{"compound": "MgPdTe4", "space_group": "#14", "system": "-0.5% (010) biaxial strain", "method": "PBEsol", "N(E) within ~0.4 eV of EF [states/eV per atom]": 0.458, "strain-induced change in total energy [meV per atom]": 0.297, "mean biaxial stress (tension positive) [GPa]": -0.379}